When the reaction H(g) → H(surface) on initially bare Ni(110), after adsorbing 1.5 H per nm² (0.68 nm² cell) is calculated with r2SCAN+rVV10 (remark: this method missed its lab check; its electronic state is in doubt), the mean energy of reaction for building up this coverage from zero is -2.81 eV.

We ran HSE06//r2SCAN+rVV10 on the reaction HF(g) → HF(surface, split or whole) on rearranged form of bare β-Ga2O3(010), after adsorbing 15.3 HF per nm² (1.37 nm² cell) (remark: not checked against measurements; a rebuilt layer, which a real surface needn't reach) and found that its mean energy of reaction for building up this coverage from zero is -1.19 eV and its avg. reaction energy, initial coverage 10.2 nm⁻², final coverage as stated is -0.65 eV.

When the reaction O(surface) + 2 HCl(g) → 2 Cl(surface) + H2O(g) on rutile SnO2 with 2.3 substitutions per nm² (2 Cl for one O) on its originally clean (110) facet (surface area of 1.29 nm² per cell) is calculated with RPBE//r2SCAN+rVV10 (remark: not checked against measurements; sensitive to the slab's thickness), the mean energy of reaction for building up this coverage from zero is -1.31 eV and the avg. reaction energy, initial coverage 1.6 nm⁻², final coverage as stated is -1.28 eV.

We ran rev-vdW-DF2//r2SCAN+rVV10 on the reaction HCl(g) → Cl(surface) + 1/2 H2(g) on Cl-covered Al(111) at a coverage of 1.2 Cl atoms/nm², starting from the clean surface (surface area of 0.83 nm² per cell) (remark: r2SCAN+rVV10 missed its lab check) and found that its mean energy of reaction for building up this coverage from zero is -1.28 eV.

When the reaction O(surface) + 2 HF(g) → 2 F(surface) + H2O(g) on rearranged F-bearing amorphous Al2O3 surface in which 1.8 O atoms per nm² have each been replaced by 2 F (surface area of 1.11 nm² per cell) is calculated with HSE06//r2SCAN+rVV10 (remark: not checked against measurements; a rebuilt layer, which a real surface needn't reach; one patch of a glass that a learned potential made), the mean energy of reaction for building up this coverage from zero is -1.42 eV and the avg. reaction energy, initial coverage 0.9 nm⁻², final coverage as stated is -1.41 eV.

We ran RPBE//r2SCAN+rVV10 on the reaction HF(g) → F(surface) + 1/2 H2(g) on F-covered Ir(111) at a coverage of 1.3 F atoms/nm², starting from the clean surface (surface area of 0.76 nm² per cell) (remark: r2SCAN+rVV10 missed its lab check) and found that its mean energy of reaction for building up this coverage from zero is 0.50 eV.

We ran r2SCAN+rVV10 on the reaction 1/2 H2(g) → H(surface) on initially clean InP(110) after adsorption of 12.2 H atoms per nm² (surface area of 1.47 nm² per cell) (remark: this method missed its lab check on metals; a rebuilt layer, which a real surface needn't reach) and found that its mean energy of reaction for building up this coverage from zero is -0.04 eV and its avg. reaction energy, initial coverage 10.9 nm⁻², final coverage as stated is 0.27 eV.

When the reaction F(g) → F(surface) on F-covered W(110) at a coverage of 14.2 F atoms/nm², starting from the clean surface (surface area of 0.85 nm² per cell) is calculated with RPBE//r2SCAN+rVV10 (remark: r2SCAN+rVV10 missed its lab check), the mean energy of reaction for building up this coverage from zero is -4.40 eV.

We ran rev-vdW-DF2//r2SCAN+rVV10 on the reaction HCl(g) → Cl(surface) + 1/2 H2(g) on Cl-covered Cu(110) at a coverage of 1.4 Cl atoms/nm², starting from the clean surface (surface area of 0.72 nm² per cell) (remark: r2SCAN+rVV10 missed its lab check) and found that its mean energy of reaction for building up this coverage from zero is -1.32 eV.

When the reaction HBr(g) → HBr(surface, split or whole) on AlN(10-10) slab with 3.2 HBr per nm² adsorbed on its originally bare surface (surface area of 0.93 nm² per cell) is calculated with HSE06//r2SCAN+rVV10 (remark: not checked against measurements), the mean energy of reaction for building up this coverage from zero is -3.32 eV and the avg. reaction energy, initial coverage 2.2 nm⁻², final coverage as stated is -3.02 eV.

When the reaction OH(surface) + 1/2 F2(g) → F(surface) + 1/2 O2(g) + 1/2 H2(g) on hydroxylated anatase TiO2(001) (4.7 terminal OH nm⁻²) after exchange of 4.7 OH nm⁻² for F (surface area of 1.28 nm² per cell) is calculated with r2SCAN+rVV10 (remark: not checked against measurements), the mean energy of reaction for building up this coverage from zero is -0.67 eV.

When the reaction HF(g) → HF(surface, split or whole) on SiO2(101) (α-cristobalite, 4.9 single silanols per nm² as prepared) after adsorption of HF to a coverage of 0.6 per nm² (surface area of 1.63 nm² per cell) is calculated with HSE06//r2SCAN+rVV10 (remark: not checked against measurements), the mean energy of reaction for building up this coverage from zero is -0.94 eV.

When the reaction HF(g) → HF(surface, split or whole) on initially clean bixbyite In2O3(111) after adsorption of 1.7 HF/nm² (surface area of 1.78 nm² per cell) is calculated with r2SCAN+rVV10 (remark: not checked against measurements), the mean energy of reaction for building up this coverage from zero is -2.05 eV and the avg. reaction energy, initial coverage 0.6 nm⁻², final coverage as stated is -1.99 eV.

When the reaction O(surface) + 2 HF(g) → 2 F(surface) + H2O(g) on rearranged form of fluorinated monoclinic HfO2(-111), with F, after replacing 4.6 O per nm² by 2 F each (1.31 nm² cell) is calculated with r2SCAN+rVV10 (remark: not checked against measurements; a rebuilt layer, which a real surface needn't reach), the mean energy of reaction for building up this coverage from zero is -1.36 eV and the avg. reaction energy, initial coverage 3.1 nm⁻², final coverage as stated is -1.33 eV.

When the reaction H(surface) + HCl(g) → Cl(surface) + H2(g) on partially Cl-substituted Si(111):H (one H per top Si atom, 7.8 H nm⁻² exchanged for Cl) (surface area of 1.15 nm² per cell) is calculated with RPBE//r2SCAN+rVV10 (remark: r2SCAN+rVV10 missed its lab check on metals), the mean energy of reaction for building up this coverage from zero is -0.52 eV and the avg. reaction energy, initial coverage 5.2 nm⁻², final coverage as stated is -0.41 eV.

When the reaction H(surface) + HI(g) → I(surface) + H2(g) on Ge(111), with one H on each top Ge atom, after replacing 2.4 H per nm² by I (1.25 nm² cell) is calculated with RPBE//r2SCAN+rVV10 (remark: r2SCAN+rVV10 missed its lab check on metals), the mean energy of reaction for building up this coverage from zero is -0.78 eV and the avg. reaction energy, initial coverage 0.8 nm⁻², final coverage as stated is -0.77 eV.